{"formula": "LaIr2P", "sg": "Cmcm", "xc": "DFT-r2SCAN", "D(EF) [per eV per atom]": 0.32}
{"formula": "Y2SnSe (yttrium tin selenide)", "sg": "I4_1/amd, #141", "xc": "r2SCAN+rVV10", "D(EF) [per eV per atom]": 0.17}
{"formula": "Y4Ru2Pd intermetallic", "sg": "R-3m, #166", "xc": "DFT-r2SCAN", "D(EF) [per eV per atom]": 0.42}
{"formula": "La2TiCo16 intermetallic", "sg": "R3m, #160", "xc": "DFT-r2SCAN", "D(EF) [per eV per atom]": 0.85}
{"formula": "Fe4Pd3Pt2 intermetallic", "sg": "C2/m, #12", "xc": "DFT-r2SCAN", "D(EF) [per eV per atom]": 0.68}
{"formula": "Y3Se2S", "sg": "P-3m1, #164", "xc": "DFT-r2SCAN", "D(EF) [per eV per atom]": 0.50}
{"formula": "La3PdAu3 intermetallic", "sg": "Imm2, #44", "xc": "DFT-r2SCAN", "D(EF) [per eV per atom]": 0.73}
{"formula": "UFe2Ni intermetallic", "sg": "P4/mmm, #123", "xc": "DFT-r2SCAN", "D(EF) [per eV per atom]": 0.83}
{"formula": "ScRhIn2 intermetallic", "sg": "Cmcm, #63", "xc": "DFT-r2SCAN", "D(EF) [per eV per atom]": 0.49}
{"formula": "TaNi4Ag intermetallic", "sg": "F-43m, #216", "xc": "DFT-r2SCAN", "D(EF) [per eV per atom]": 0.64}
{"formula": "YMgIr intermetallic", "sg": "P-62m, #189", "xc": "DFT-r2SCAN", "D(EF) [per eV per atom]": 0.43}
{"formula": "MoNi5Cu2 intermetallic", "sg": "I4/mmm, #139", "xc": "DFT-r2SCAN", "D(EF) [per eV per atom]": 0.95}
{"formula": "Mg5Pt3 intermetallic", "sg": "C2/m, #12", "xc": "DFT-r2SCAN", "D(EF) [per eV per atom]": 0.31}
{"formula": "Ti4InAlN2", "sg": "P-6m2", "xc": "DFT-r2SCAN", "D(EF) [per eV per atom]": 0.48}
{"formula": "CaSc2Pt2 intermetallic", "sg": "I4/mmm, #139", "xc": "DFT-r2SCAN", "D(EF) [per eV per atom]": 0.68}
{"formula": "Ta3Co3C", "sg": "Fd-3m", "xc": "DFT-r2SCAN", "D(EF) [per eV per atom]": 0.95}